Calculated properties

Q: What does PBEsol give for AgAu₂TeSe₃Br (No. 8)?
A: The volume is 26.1 Å³/atom.

Task: estimate the r2SCAN result for IrRhHgGa (F-43m) (remark: without LO-TO splitting).
Answer: top zone-centre optical mode 176 cm^-1